crystal, space group, case, theory, remark, result
pristine α-Al2O3(0001), -, "C atom (bonded to 3 H and N) of intact adsorbed MeNH2, coverage 0.73 per nm²", HSE06 ΔSCF on r2SCAN+rVV10 geometries, -, "C 1s BE (vs. E_vac of the adsorbate-free surface, one-point calibration to experiment) 292.07 eV"
gas-phase ligand-exchange reaction SiBr4 + AlI3 → SiBr3I + AlBrI2, -, -, transition-state theory with Eckart tunneling on ωB97M-V//ωB97X-D3(BJ), not checked against measurements, "log10 k at 100 °C (high-pressure limit, k in cm³ molecule⁻¹ s⁻¹) -25.7; log10 k at 200 °C (high-pressure limit, k in cm³ molecule⁻¹ s⁻¹) -23.6; log10 k at 300 °C (high-pressure limit, k in cm³ molecule⁻¹ s⁻¹) -22.2; log10 k at 400 °C (high-pressure limit, k in cm³ molecule⁻¹ s⁻¹) -21.1"
HfSiO4, I4_1/amd, potassium on the silicon site (KSi), r2SCAN, -, "shortest K–O bond length, q = 0 2.27 Å; K displacement from the ideal lattice site, charge state 0 1.44 Å; shortest K–O bond length, q = -1 2.27 Å; K displacement from the ideal lattice site, charge state -1 0.95 Å; shortest K–O bond length, q = -2 2.19 Å; K displacement from the ideal lattice site, charge state -2 0.92 Å"
water attack on the SiN_x model cluster Si(NH2)2(OH)-NH2 in the aqueous phase with rupture of the Si–N bond, -, "3 further explicit waters, in pure water, a second alternative to the lowest path found, associative path", PBE0-D3(BJ)/SMD//B3LYP-D4, this method missed its lab check; ωB97M-V's Si-N barriers are far below those from measured etch rates, "effective activation Gibbs energy at 25 °C (maximum rise above the lowest preceding minimum, reactants included) 55.7 kJ/mol"
initially bare amorphous InGaZnO4 surface after substitution of 2 F for each of 3.4 O atoms per nm², -, "removal of one surface atom as InF3(g), 1.16 nm² cell", rev-vdW-DF2//r2SCAN+rVV10, "not checked against measurements; a rebuilt layer, which a real surface needn't reach; an upper bound; one patch of a glass that a learned potential made", "ΔE_rem (minimum over sites found, any ligands supplied by the surface) 4.31 eV"
polar orthorhombic (Pca21) HfO2 with Mg on 3.12% of the cation sites and Ta on 6.25% of the cation sites, -, "stress-free, one quasi-random Hf29Ta2MgO64 cell, uniform polarization reversal with the polar and spacer layers swapping roles", HSE06 on r2SCAN+rVV10 geometries, "not checked against measurements; may be too low, as this method's own top may lie elsewhere", "energy barrier to polarisation reversal, ΔE_b 36.8 meV per formula unit"
beta-Ga2O3, -, "silicon–indium defect pair (SiGa–InGa), charge +1, at a 6-fold site of Ga and a 4-fold site of Ga, C1 symmetry, local vibrational mode: the 3rd highest of 4, mainly a stretch of O-Si", r2SCAN, "its lab check passed, but had no case like this", harmonic vibrational frequency shift on substituting ³⁰Si for the defect's ²⁸Si -8.8 cm⁻¹; Δω_harm (¹⁶O → ¹⁸O at an O site 1.65 Å from the defect Si) -11.0 cm⁻¹
wurtzite ZnO, P63mc, "N on O's site next to S on O's site, in its lowest form at each charge", HSE06, its two charges lie on unlike sites or axes; not checked against measurements, "defect level E(+1/0) − E_v, hydrostatic strain with ΔV/V₀ = -1.5% 0.941 eV; defect level E(+1/0) − E_v, hydrostatic strain with ΔV/V₀ = +1.5% 1.009 eV; CTL (+1/0) referenced to the valence band edge, -2% in-plane biaxial strain on (001) 1.143 eV; CTL (+1/0) referenced to the valence band edge, +2% in-plane biaxial strain on (001) 0.878 eV; thermodynamic transition level (+1/0) relative to the valence band maximum, uniaxial stress along [100] giving -1% strain, energetically preferred orientation 1.059 eV; thermodynamic transition level (+1/0) relative to the valence band maximum, uniaxial stress along [100] giving +1% strain, energetically preferred orientation 0.995 eV"
CdTe, F-43m, "in shear on (001) along [100], other stresses relaxed", r2SCAN, this method missed its lab check, ideal shear strength (first maximum of the true stress) 5.06 GPa; ratio of ideal shear strength to shear modulus 0.253
Si–O bond cleavage in Si(OH)2F-OSi(OH)3 (a cluster model of SiO2) by HF in aqueous solution, -, "1 further explicit water, etchant at 1 mol/L, associative path", DLPNO-CCSD(T)/CBS//B3LYP-D4 plus ωB97M-V/SMD solvation, this method missed its lab check, "effective activation Gibbs energy at 25 °C (maximum rise above the lowest preceding minimum, reactants included) 63.0 kJ/mol; log10 of the pseudo-first-order Eyring rate constant per bond in s⁻¹ at 25 °C and 1 mol/L etchant 1.7"
Rh(acac)(CO)2* → Rh(CO)2* + acac* on Rh(211)/CH3 (5.6 CH3 per nm²), -, "1.78 nm² cell, acac: acetylacetonate", r2SCAN+rVV10//rev-vdW-DF2, the same calculation in rev-vdW-DF2 missed its lab check on clean surfaces' barriers; the slab's lower magnetic state isn't used, "E_TS − E_IS, with the adsorbed reactant as initial state 0.36 eV; energy of the activated complex relative to the reactant in the gas phase -2.61 eV; change in transition-state energy from the clean surface, with both energies relative to the gas 1.82 eV"
AlH(CH3) adsorbed on Al/Ir-terminated IrAl(110) precovered with 9.8 F per nm², -, 1.02 nm² cell, RPBE//rev-vdW-DF2, "the same calculation in rev-vdW-DF2 missed its lab check on clean surfaces; the surface itself rearranges; the layer rearranges into a higher form than its reference, and a lower one may exist; the layer has a lower arrangement that the search missed; the search may have missed a lower arrangement of the layer; may include a further rebuilding of the surface", formation energy with respect to solid Al and gas-phase CH4 -2.67 eV
additional He atom in a-Ta2N, -, mean over cells, r2SCAN on a learned potential's geometries, one hop may have a higher saddle; a learned potential made the glass, average hop length on the easiest percolating route 2.4 Å
Ni2Si, Pnma, "free-standing 0.37 nm thick (010) film, 2 atomic layers", r2SCAN, -, relaxed interlayer distance between layers 1 and 2 from the top 1.814 Å
a-InGaO (In:Ga = 1:2), -, "O atom (of a hydroxyl; neighbours Ga at 1.85 Å (which has 4 O), In at 2.35 Å (6 O), In at 2.49 Å (6 O); H at 1.013 Å; 1.01 Å from the defect) at interstitial H (charge +1; as a hydroxyl; nearest metals Ga at 2.4 Å, In at 2.8 Å, Ga at 2.8 Å, In at 3.0 Å and Ga at 3.1 Å)", LAK ΔSCF on r2SCAN geometries, "a learned potential made the glass; without the cell's charged background, about 0.2 eV higher per unit of positive charge", O 1s core-level shift (CLS) from the mean O binding energy in the pristine film 1.32 eV
amorphous SiO2 with 4.1 OH per nm², -, "N atom (in C7H11NZr; bonded to 2 C and Zr; accepting an H bond from O) of the adsorbed product of the step O-H* + O-Zr(C5H5)(NMe2)2* → (O)2Zr(C5H5)(NMe2)* + HNMe2 (earlier: ZrCp(NMe2)3 binds at O-H and loses NMe2 as HNMe2), coverage 0.69 per nm²", PBEsol ΔSCF on r2SCAN+rVV10 geometries, "not checked against measurements; one small patch, and a learned potential made the glass; the surface is metastable, as it has a lower form; the product may have lower forms", "N 1s core-level binding-energy shift relative to N bonded to 2 C and Zr in gaseous ZrCp(NMe2)3, averaged over 3 such atoms 1.02 eV"
m-ZrO2, -, "chlorine–calcium defect pair (ClO–CaZr), charge 0, spin 1/2, on the O site with 3 Zr at a mean 2.09 Å, about C1 symmetry, nucleus: Cl with 3 O at 2.43 to 2.68 Å, 3 Zr at 2.48 to 2.87 Å and 1 Ca at 2.59 Å, part of the defect, 2.43 Å from the atom with the most spin", HSE06, this charge is never the stable one, ³⁵Cl quadrupole coupling constant 14.6 MHz; η 0.62; Voronoi spin population of the atom 0.131 electrons; net s-electron spin within the atom's projector augmented-wave sphere 0.008 electrons; spin-up minus spin-down p occupation in the atom's PAW sphere 0.108 electrons; d contribution to the site's PAW-sphere spin magnetisation 0.002 electrons
Ni2Al3, P-3m1, "dissolved Pd, rich limits set by the pure elements or spontaneous vacancies, ignoring other compounds", RPBE on r2SCAN geometries, the same calculation in r2SCAN missed its lab check; this route is in doubt, "Q (V_Ni mechanism, equilibrium, Ni-rich, from the most stable site) 4.19 eV; Q (V_Al mechanism, equilibrium, Ni-rich, from the most stable site) 2.57 eV; Q (V_Ni mechanism, equilibrium, Al-rich, from the most stable site) 2.69 eV; Q (V_Al mechanism, equilibrium, Al-rich, from the most stable site) 6.03 eV"
ionization of the monoanion [Mg(C6H5O7)(H2O)3]⁻ to the dianion [Mg(C6H5O7)(OH)(H2O)2]²⁻ and H⁺ in aqueous media, -, "ligand, in any protonation state: citrate", LC-ωPBE-D3(BJ)/SMD//B3LYP-D4 with no outer waters and a literature proton hydration energy, the same calculation in ωB97M-V/SMD missed its lab check; the method's mean absolute error on like measurements is 4.1 log units, acid dissociation constant (pKa) at 25 °C 16.2
monoclinic HfO2, P21/c, "Se on O's site, charge +3, spin 1/2, on the O site with 3 Hf at a mean 2.08 Å, about C1 symmetry, nucleus: O with 4 Hf at 2.11 to 2.27 Å, 2.89 Å from the atom with the most spin", PBEsol on HSE06 geometries, this charge is never the stable one, "¹⁷O isotropic hyperfine coupling constant -7.16 MHz; axial component of the ¹⁷O hyperfine tensor, (A∥ − A_iso)/2 -3.38 MHz; e²qQ/h for ¹⁷O -0.87 MHz; Voronoi spin population of the atom 0.024 electrons"
"yttrium and gadolinium co-doped monoclinic HfO2 (P21/c) on 6.25% and 6.25% of cation sites respectively, with 3.12% of O sites vacant for charge compensation", -, "stress-free, one quasi-random Hf28Y2Gd2O62 cell", HSE06 on r2SCAN+rVV10 geometries, not checked against measurements; 4f levels left out, "E_HOMO − E_HOMO(polar Pca2_1 phase), anion-aligned -0.01 eV; E_CBM − E_CBM(polar Pca21 phase), aligned at the anions -0.05 eV"
CuAu-I ordered InGaAs2, P-4m2, "In on As's site, an ordered alloy, in its lowest form at each charge", r2SCAN, not checked against measurements, "lowest principal value of the force dipole tensor at defect charge q = 0 (positive when it dilates the crystal) -6.7 eV; intermediate eigenvalue of the elastic dipole tensor in charge state 0 (positive for lattice expansion) 8.9 eV; P_1 in the 0 charge state (elastic dipole principal values ordered P_1 ≥ P_2 ≥ P_3, positive for dilatation of the crystal) 11.3 eV"
bixbyite In2O3, Ia-3, "Mo on In's site next to interstitial O, charge 0, spin 1/2, on the In site with 6 O at a mean 2.19 Å, about C1 symmetry, nucleus: In with 6 O at 2.12 to 2.22 Å, 3.32 Å from the atom with the most spin", HSE06, the isotropic part lacks core polarization, smallest-magnitude principal value of the ¹¹⁵In hyperfine tensor 115 MHz; intermediate-magnitude principal value of the ¹¹⁵In hyperfine tensor 115 MHz; largest-magnitude principal value of the ¹¹⁵In hyperfine tensor 120 MHz
a-InGaO (In:Ga = 1:5), -, "In atom (bonded to 6 O at 2.07 to 2.44 Å), defect-free, quenched sample 5", r2SCAN with semicore states, "such values missed their lab check, which had only other elements; a learned potential made the glass", ¹¹⁵In nuclear quadrupole coupling constant (C_Q) 364 MHz
rutile SnO2, P42/mnm, "S on O's site, net spin 1 μB at charge +1 and 0 μB at charge 0", DD-r2SCAN, one charge is never the lowest (negative U); such values missed their lab check, "E_em^vert (e⁻ capture, initial q = +1) 1.44 eV; vertical photoionisation energy for electron release from charge state 0 3.23 eV; vertical photoluminescence energy for hole capture at charge 0 0.76 eV; vertical valence-band-to-defect transition energy, initial charge +1 2.54 eV"
N(CH3)3 surface species on a NiAl(100) slab with aluminum termination, -, -, detailed balance with unit sticking on optB88-vdW//rev-vdW-DF2, the same calculation in rev-vdW-DF2 missed its lab check on binding energies, log10(k_des/s⁻¹) at 200 °C 4.6; log10(k_des/s⁻¹) at 300 °C 6.7; log10(k_des/s⁻¹) at 400 °C 8.2
"(Ca, Hf) co-substituted perovskite BaTiO3 (4 Ca on Ba sites and 4 Hf on Ti sites per 8 formula units)", -, "one quasi-random cell, stress-free, space group P1, pseudocubic axes a ≤ b ≤ c", PBEsol on r2SCAN+rVV10 geometries, not checked against measurements, mean Ti Born charge Z* parallel to a 6.12 e; ⟨Z*_bb⟩ of Ti 5.92 e; Born effective charge along c averaged over all Ti ions 5.26 e; mean Hf Born charge Z* parallel to a 6.02 e; ⟨Z*_bb⟩ of Hf 6.03 e; Born effective charge along c averaged over all Hf ions 5.79 e
initially bare WO3(001) (monoclinic phase) + 5.5 HBr/nm² adsorbed, -, "removal of one surface atom as H2O(g), 1.08 nm² cell", rev-vdW-DF2//r2SCAN+rVV10, not checked against measurements; an upper bound, "ΔE_rem (minimum over sites found, any ligands supplied by the surface) 1.02 eV"
a-GaZnO (Ga:Zn = 1:2), -, "O atom (neighbours Ga at 1.77 Å (which has 3 O), Zn at 1.98 Å (4 O), Zn at 2.04 Å (4 O); 3.35 Å from the defect) at an O vacancy (charge +2; the missing O was bonded to 1 Ga and 2 Zn; nearest metals Zn at 1.7 Å, Ga at 2.6 Å, Zn at 3.1 Å, Zn at 3.2 Å and Ga at 3.3 Å)", HSE06 on r2SCAN geometries, such values missed their lab check; a learned potential made the glass, nuclear quadrupole coupling constant C_Q of ¹⁷O 6.24 MHz; quadrupole asymmetry parameter η 0.24
reaction NiCp2* → Ni(cyclo[CCHCHCHCH])(Cp)* + H* on Ni/Si-terminated NiSi(111) precovered with 7.8 Ni per nm², -, 1.54 nm² cell, harmonic transition-state theory on RPBE//rev-vdW-DF2, "the barrier may be far too high, as the path may not begin at the reactant's lowest pose; may be too fast, as any rise to the separated fragments isn't counted", log10 of the reactive sticking probability at 300 °C -3.0
the gas-phase dissociative electron attachment e⁻ + SbH2(NEt2) → SbH(NEt2)⁻ + H, -, -, CCSD(T)//ωB97X-D3(BJ), not checked against measurements, thermodynamic threshold energy at 0 K 1.46 eV
elementary step Si3H8* → SiH3SiH2SiH2* + H* on CoSi2(111) (Si termination) with CO pre-adsorbed at 3.6 per nm², -, 1.12 nm² cell, rev-vdW-DF2, this method missed its lab check on clean surfaces' barriers, "E_TS − E_IS, with the adsorbed reactant as initial state 0.60 eV; E_a,rev (from separately adsorbed products) 1.21 eV; energy of the activated complex relative to the reactant in the gas phase 0.10 eV"